First-principles data

When In3Ga2ScN6 (P3m1) is calculated with PET-OMAD-S (machine-learned potential), the bulk modulus B is 143 GPa.
We ran rVV10 on BAlP$_{2}$ (P$\bar{4}$m2, no. 115) and found that its bulk modulus B is 108 GPa.